DFT results

| Compound | Space group | System | Functional | Remark | Ionization energy [eV] |
|---|---|---|---|---|---|
| orthorhombic Ca$_{2}$CdAs$_{2}$ | Cmc2$_{1}$, #36 | (100) slab, 8.6 Å film | HSEsol | - | 4.35 |
| In5P3As2 | C2 | (100) surface, 9.4 Å film | optB88-vdW | - | 4.65 |
| tetragonal In$_{2}$PbF$_{4}$ | I4/mmm, #139 | free-standing 2D crystal, 2 layers | rVV10 | - | 5.04 |
| Pb$_{3}$CdSSe$_{3}$ | - | free-standing 2D crystal | DFT (PBEsol) | doubtful | 4.60 |
| rhombohedral RbEuS$_{2}$ | R-3m, #166 | (11-20) slab, 4.1 Å film | HISS | doubtful: this k-mesh is coarse for a metal | 5.60 |
| orthorhombic SrO$_{2}$ | Immm, #71 | (100) slab, 10.5 Å film | HLE17 | - | 4.60 |
| KCl2 | C2/m | (010) surface, 10.8 Å film | DFT-LDA | - | 5.79 |
| triclinic Mg$_{2}$Ta$_{2}$O$_{7}$ | P-1, #2 | (010) slab, 10.3 Å film | TASK | - | 6.88 |
| orthorhombic BaO$_{3}$ | Aea2, #41 | (010) slab, 7.1 Å film | DFT (PBEsol) | - | 4.43 |
| Rb4KF5 | I4/m | (110) surface, 12.4 Å film | HISS | - | 7.68 |
| monoclinic In$_{3}$Al$_{2}$NP$_{4}$ | Cm, #8 | (010) slab, 3.9 Å film | DFT (PBEsol) | - | 5.79 |
| rhombohedral SnGe$_{4}$S$_{2}$Se$_{3}$ | R3m, #160 | (11-20) slab, 5.9 Å film | DFT-LDA | doubtful: the cells may differ in a second way, such as a distortion that only some of them made, so their differences needn't come from the stated change | 4.91 |
| Ba4PBiO | I4mm | (100) surface, 10.2 Å film | DFT-LDA | - | 1.52 |
| tetragonal RbAlO$_{2}$ | I-42d, #122 | (110) slab, 15.8 Å film | hybrid DFT (HSE06) | - | 5.56 |
| orthorhombic HfSn$_{2}$SiO$_{8}$ | Immm, #71 | (010) slab, 9.8 Å film | DFT (PBEsol) | - | 6.59 |
| monoclinic PbGeI$_{4}$ | C2/m, #12 | free-standing 2D crystal, 3 layers | DFT-LDA | - | 6.31 |